r2SCAN meta-GGA run on Li3AlSb2 [I-42d, tetragonal] finished: calculated band gap E_g = 1.37 eV
r2SCAN+rVV10 run on NaGaO2 [Pna2_1, orthorhombic] finished: calculated band gap E_g = 3.52 eV
r2SCAN+rVV10 run on BaY2SnOS [P4/nmm, tetragonal] finished: calculated band gap E_g = 0.00 eV
DD-r2SCANH with spin-orbit coupling run on BaHgS2 [Pmc2_1, orthorhombic] finished: calculated band gap E_g = 2.28 eV
HSE06 hybrid DFT run on Cs3Ca2F7 [P4/mmm] finished: calculated band gap E_g = 8.40 eV
r2SCAN+rVV10 run on Sr2N [R-3m, rhombohedral] finished: calculated band gap E_g = 0.00 eV
HSE06 hybrid DFT run on Sr3AsN [Pnma, orthorhombic] finished: calculated band gap E_g = 1.55 eV
DD-r2SCANH with spin-orbit coupling run on Ru3SeS5 [P2_12_12_1, orthorhombic] finished: calculated band gap E_g = 1.17 eV
r2SCAN meta-GGA run on B6Sb [P-3m1] finished: calculated band gap E_g = 0.50 eV
DD-RSH-CAM with spin-orbit coupling run on ZnGa2SiAs4 [I-42m, tetragonal] finished: calculated band gap E_g = 1.70 eV
HSE06 hybrid DFT run on BaCuSeF [P4/nmm, tetragonal] finished: calculated band gap E_g = 2.55 eV [experimental value: band gap 3.0 eV (298 K, bulk sample, undoped)]
r2SCAN meta-GGA run on PtCu3Be4 [Im-3m, cubic] finished: calculated band gap E_g = 0.00 eV